{"compound": "zincblende GaP", "system": "S atom occupying a P lattice site adjacent to a S atom occupying a P lattice site, charge +1, spin 1/2, about C2v symmetry, nucleus: P with 4 Ga at 2.35 to 2.36 Å, 9.7 Å from the atom with the most spin, mean of 4 alike", "method": "HSE", "remark": "this charge is never the stable one", "net spin on the atom (in its Voronoi cell) [electrons]": 0.001}
{"compound": "Si42C10O64 model of amorphous silicon oxycarbide containing 9 at.% carbon and no hydrogen", "system": "reaction Si-C + CH3OH → Si-OCH3 + H-C of one molecule with one Si-C bond, at the bond with the lowest transition state found", "method": "PBE0-D3(BJ) on r2SCAN+rVV10 geometries", "remark": "barely checked against measurements; the glass is a bond-switching model; probably about 0.2 eV too low, to judge by coupled cluster on molecules", "activation barrier (from the molecule's lowest state beside the bond) [eV]": 0.81}
{"compound": "(11-20) facet of α-AlF3", "system": "reaction Al* + 3 F* + 3 SiI4(g) → Al vacancy + AlI3(g) + 3 SiFI3(g) at a top Al atom (originally bonded to 5 F), 1.39 nm² cell", "method": "rev-vdW-DF2//r2SCAN+rVV10", "remark": "r2SCAN+rVV10 missed its lab check on which materials etch", "overall reaction energy per atom removed [eV]": 3.03}
{"compound": "H-covered In0.5Ga0.5P(001)-2×2", "system": "reaction SiH4(g) + H* → SiH3* + H2(g) (exchange with a surface group; the molecule's H atom bonds to the surface group's H atom, and the rest of the molecule stays on the surface) at a surface P atom, one H on each dimer, 1.28 nm² cell", "method": "rev-vdW-DF2//r2SCAN+rVV10", "remark": "not checked against measurements; one random arrangement of the alloy", "activation barrier (from the adsorbed state) [eV]": 1.32, "transition-state energy (relative to the separated reactants) [eV]": 1.06, "overall barrier (largest rise from any state to a later one, desorption included) [eV]": 1.32}
{"compound": "a-InGaZnO4 (low density, 5.53 g/cc)", "system": "In atom (neighbours O at 2.09, 2.10, 2.10, 2.20 and 2.24 Å; nearest metal In at 3.12 Å; 5.58 Å from the defect) at an O vacancy with one H 2.6 Å away (charge 0; as H on metal; the missing O was bonded to 1 Ga and 3 Zn; the metals nearest to the vacant site are Ga at 2.0 Å, Zn at 2.3 Å, Zn at 2.6 Å, Zn at 2.8 Å and Zn at 3.3 Å)", "method": "HSE06 on r2SCAN geometries", "remark": "not checked against measurements; a learned potential made the glass; the structure isn't a minimum in HSE06; it may ionize in a larger cell; this method's Ga and In couplings were 30 to 70% too small in two measured radicals; the isotropic part lacks core polarization; this form is never the stable one in HSE06", "isotropic ¹¹⁵In hyperfine coupling [MHz]": 90.0, "principal ¹¹⁵In hyperfine value (smallest in size) [MHz]": 89.0, "principal ¹¹⁵In hyperfine value (middle in size) [MHz]": 89.0, "principal ¹¹⁵In hyperfine value (largest in size) [MHz]": 92.0}
{"compound": "Ru", "space_group": "P63/mmc", "system": "Sb migration by the vacancy mechanism, on Ru's site, paired with a vacancy of Ru", "method": "PBEsol on r2SCAN geometries", "remark": "not checked against measurements", "migration barrier (within the (001) plane) [eV]": 2.60, "upper bound on the migration barrier (in all three dimensions) [eV]": 2.62, "top of the highest hop in which the guest moves (above the lowest guest-vacancy pair) [eV]": 0.88, "solute-vacancy binding energy (positive if they attract) [eV]": 0.71}
{"compound": "fluorinated (-111) face of monoclinic-phase HfO2 carrying 18.3 fluorine atoms per square nanometer", "system": "surface Hf atom (bonded to 3 O, 4 F and H; 2.2 Å below the adsorbate-free surface's top heavy atom) beside intact adsorbed Si2H6, coverage 0.76 per nm²", "method": "r2SCAN on r2SCAN+rVV10 geometries", "remark": "the surface is metastable, as it has a lower form", "Bader charge of Hf (ground state) [e]": 2.69}
{"compound": "adsorbate-free β-Ga2O3(010)", "system": "reaction GaCl3(NMe3)2* + 3 H* (on O) → Ga vacancy holding 3 H + GaCl3(NMe3)2(g) at a top Ga atom (originally bonded to 3 O), 1.37 nm² cell", "method": "r2SCAN+rVV10", "remark": "not checked against measurements; a state may be metastable; the surface is metastable, as it has a lower form", "desorption energy of the etch product [eV]": 2.45}
{"compound": "adsorbed atomic H on Si-terminated CoSi2(111) precovered with 9.0 × 10¹⁴ Cl atoms/cm²", "system": "1.12 nm² cell", "method": "r2SCAN+rVV10//rev-vdW-DF2", "remark": "the same calculation in rev-vdW-DF2 missed its lab check on clean surfaces; the surface itself rearranges; may include a further rebuilding of the surface", "formation energy (against H2(g)) [eV]": -0.35, "change in adsorption energy from the clean surface (positive if weaker) [eV]": 0.15}
{"compound": "amorphous In-Ga-Zn-O (In:Ga:Zn = 2:1:1)", "system": "18 Zn atoms, defect-free, quenched sample 8", "method": "LAK on r2SCAN geometries", "remark": "such values missed their lab check; a learned potential made the glass", "mean size of the quadrupole coupling C_Q of ⁶⁷Zn (over all) [MHz]": 22.5, "mean size of the quadrupole coupling C_Q of ⁶⁷Zn (over the 14 bonded to 4 O) [MHz]": 22.6, "mean size of the quadrupole coupling C_Q of ⁶⁷Zn (over the 3 bonded to 5 O) [MHz]": 26.8}
{"compound": "β-Si3N4", "space_group": "P6_3/m", "system": "N vacancy adjacent to a Hf atom occupying a Si lattice site, charge -1, on the N site with 3 Si at 1.73 Å, atom: Si with 3 N at 1.78 to 1.81 Å, 1.7 Å from the defect", "method": "r2SCAN ΔSCF", "remark": "such values missed their lab check; the frozen core may make Si's shifts 10 to 20% too large", "core-level Si 2p binding-energy shift (relative to the perfect crystal) [eV]": -2.03, "initial-state part of the Si 2p shift (relative to the perfect crystal) [eV]": -1.63, "final-state (screening) part of the Si 2p shift (relative to the perfect crystal) [eV]": -0.40}
{"compound": "Si dangling bond (three O back bonds) near the SiO2/Si(001) interface (model 3)", "system": "3.6 Å into the amorphous SiO2 from interface 2, total charge 0, reaction: Si• + H2O → Si-OH + H", "method": "r2SCAN + harmonic transition-state theory", "remark": "one path at one site in one model; the bonds that change differ from those named; the products have a lower arrangement; only H's modes are counted; no tunnelling; not checked against measurements", "kinetic isotope effect on the reverse rate, hydrogen over deuterium (at 125 °C)": 1.3, "kinetic isotope effect on the reverse rate, hydrogen over deuterium (at 400 °C)": 1.4}